{"formula": "Zr3RuZn2", "sg": "P4/mmm", "xc": "r²SCAN", "volume [Å³ per atom]": 18}
{"formula": "Hf2 S6 Sn1", "sg": "C2/m", "xc": "mBEEF", "hole mass (harmonic mean over directions) [m_e]": 0.988}
{"formula": "Ca4 Zn1", "sg": "I4/mmm", "xc": "r²SCAN", "formation energy [eV per atom]": -0.1}
{"formula": "C3 Ta1 Zr2", "sg": "P-3m1", "xc": "r²SCAN", "formation energy [eV per atom]": -1.0}
{"formula": "Ga2Al2N3As", "sg": "P3m1", "case": "+2% biaxial strain in the (0001) plane", "xc": "r²SCAN", "lowest optical phonon at the zone centre (negative if imaginary) [cm⁻¹]": 68.84}
{"formula": "Ag1 Au3 Ca4 P4", "sg": "Imm2", "xc": "r²SCAN", "volume [Å³ per atom]": 21}
{"formula": "As1 Bi2 In4 Sb1", "sg": "I-4", "xc": "GGA-PBEsol", "formation energy [eV per atom]": 0.0}
{"formula": "Ca2CoO3", "sg": "Immm", "xc": "PBEsol+SOC", "density of states within about 0.2 eV of the Fermi level [states/eV per atom]": 0.568, "largest spin moment on one atom [μB]": 1.248, "largest orbital moment on one atom, in size [μB]": 0.138}